First-principles data

SiMe3Cl adsorbed on Si(111), with one CH3 on each top Si atom, coverage 0.87 per nm², intact by ωB97M-V//r2SCAN+rVV10 (remark: not checked against measurements) => adsorption energy (negative if bound) -0.35 eV